Computed values

When the reaction O-SiHCl2* + OH → O-SiHCl(OH)* + Cl (ligand's substitution by a radical; following O-H* + SiHCl3 → O-SiHCl2* + HCl; the grafted Si is bonded to one O of the surface) on silanol-terminated SiO2(101) in the α-cristobalite structure, αOH = 4.9 OH/nm² (single silanols only) (1.63 nm² cell) is calculated with HSE06-D3(BJ)//r2SCAN+rVV10 (remark: not checked against measurements; an electron probably moves on adsorption; the surface has already gained unpaired spins), the pre-reaction adsorption energy, negative when bound is -1.10 eV.